DFT results

Crystal & Symmetry & System & Functional & Density of states within about 0.4 eV of the Fermi level [states/eV per atom] & Energy relative to the unstrained cell [meV/atom] & Mean in-plane stress, positive in tension [GPa] \\
\hline
Ir2Ni6GeSi7 & Pm & -0.5% biaxial strain in the (001) plane & r²SCAN & 0.254 & 0.615 & -1.605 \\